First-principles data

| Formula | Symmetry | Case | Theory | Result |
|---|---|---|---|---|
| BeCd3S2Se2 | P3m1 | (11-20) plane strained biaxially by +0.5% | PET-OMAD-S (machine-learned potential) | energy relative to the unstrained structure 0.321 meV per atom; average in-plane stress (tensile positive) 0.449 GPa |
| PZT 50/50 (Pb2ZrTiO6) | Amm2 | +2% strain along [100], no Poisson relaxation | SevenNet-l3i5 (machine-learned potential) | energy relative to the unstrained structure 3.356 meV per atom; σ_uniaxial (tensile > 0) 3.652 GPa |
| LiAg3Cl4 | P-43m | -1% biaxial strain in the (001) plane | GGA-PBE | energy relative to the unstrained structure 0.244 meV per atom; average in-plane stress (tensile positive) -0.136 GPa |
| Ga5AlN6 | P3m1 | -1% uniaxial strain along [11-20] | MACE-MPA-0 (machine-learned potential) | energy relative to the unstrained structure 0.982 meV per atom; σ_uniaxial (tensile > 0) -2.733 GPa |
| HfMoN2 | P-3m1 | (0001) plane strained biaxially by +1.5% | PET-OMat-S (machine-learned potential) | energy relative to the unstrained structure 5.214 meV per atom; average in-plane stress (tensile positive) 4.932 GPa |
| rutile GeO2 | P42/mnm | +1.6% uniaxial strain along [100], other dimensions held | rigid-ion Morse (force field) | energy relative to the unstrained structure 3.160 meV per atom; σ_uniaxial (tensile > 0) 6.612 GPa |
| SrPbGe2O6 | P4/mmm | uniaxial strain ε = +1.5% along [001] | r2SCAN meta-GGA | energy relative to the unstrained structure 1.859 meV per atom; σ_uniaxial (tensile > 0) 3.661 GPa |
| cubic LaAlO3 | Pm-3m | +2% biaxial strain in the (111) plane, other dimensions held | GGA-PBEsol | energy relative to the unstrained structure 13.26 meV per atom; average in-plane stress (tensile positive) 9.427 GPa |
| TaW3C2 | P63/mmc | (10-10) in-plane biaxial strain of -2.25%, no out-of-plane cell relaxation | PET-OMat-S (machine-learned potential) | energy relative to the unstrained structure 26.18 meV per atom; average in-plane stress (tensile positive) -15.38 GPa |
| In4P3As | Amm2 | -1% uniaxial strain along [001] | GGA-PBEsol | energy relative to the unstrained structure 0.444 meV per atom; σ_uniaxial (tensile > 0) -0.532 GPa |
| ZnHfF6 | Fm-3m | -1.2% biaxial strain in the (110) plane | PET-OMat-S (machine-learned potential) | energy relative to the unstrained structure 1.884 meV per atom; average in-plane stress (tensile positive) -1.523 GPa |
| MoPt2 | Immm | +1.2% biaxial strain in the (001) plane | PET-OMAD-S (machine-learned potential) | energy relative to the unstrained structure 7.071 meV per atom; average in-plane stress (tensile positive) 6.245 GPa |
| Mg2SnSiN4 | I-4 | (001) in-plane biaxial strain of +3%, no out-of-plane cell relaxation | PET-OMAD-S+D3(BJ) (machine-learned potential) | energy relative to the unstrained structure 20.88 meV per atom; average in-plane stress (tensile positive) 8.742 GPa |
| LaYAl2O6 | I-42m | (001) plane strained biaxially by -3% | GGA-PBE | energy relative to the unstrained structure 21.46 meV per atom; average in-plane stress (tensile positive) -11.01 GPa |
| monoclinic sodium carbonate | - | (001) in-plane biaxial strain of +1.5%, no out-of-plane cell relaxation | PET-OMat-S+D3(BJ) (machine-learned potential) | energy relative to the unstrained structure 2.314 meV per atom; average in-plane stress (tensile positive) 2.085 GPa |
| cubic rubidium hexabromostannate | - | (110) plane strained biaxially by +0.5% | GGA-PBE | energy relative to the unstrained structure 0.061 meV per atom; average in-plane stress (tensile positive) 0.086 GPa |
| WMoS2Se2 | - | free-standing 2D crystal, both in-plane lattice constants changed by +0.8% | Stillinger-Weber (force field) | energy relative to the unstrained structure 1.636 meV per atom; mean normal membrane stress (tension positive) 1.081 N/m |
| wurtzite beryllium selenide | - | (0001) plane strained biaxially by -3% | GFN1-xTB (tight binding) | energy relative to the unstrained structure 23.69 meV per atom; average in-plane stress (tensile positive) -7.882 GPa |
| SnGe3O8 | Pmmm | (001) plane strained biaxially by -1.5% | PET-MAD-S 1.6 (machine-learned potential) | energy relative to the unstrained structure 9.707 meV per atom; average in-plane stress (tensile positive) -10.70 GPa |
| NaLaTi2O6 | I-42m | +3% shear strain between [110] and [001] | SevenNet-0 (machine-learned potential) | energy relative to the unstrained structure -0.122 meV per atom; shear stress component 2.208 GPa |
| ZrCo6Ge3Si3 | P-6m2 | (0001) plane strained biaxially by +0.8% | GGA-PBEsol | energy relative to the unstrained structure 1.743 meV per atom; average in-plane stress (tensile positive) 2.954 GPa |
| monoclinic ZrO2 | P21/c | +1% biaxial strain in the (001) plane | PET-OMat-S (machine-learned potential) | energy relative to the unstrained structure 2.610 meV per atom; average in-plane stress (tensile positive) 3.446 GPa |
| BaSrZrNbO6 | P4mm | -2.4% biaxial strain in the (100) plane | PET-OMAD-S (machine-learned potential) | energy relative to the unstrained structure 20.24 meV per atom; average in-plane stress (tensile positive) -10.26 GPa |
| tausonite (strontium titanate) | - | -1.5% strain along [001], no Poisson relaxation | AM05 | energy relative to the unstrained structure 2.994 meV per atom; σ_uniaxial (tensile > 0) -5.540 GPa |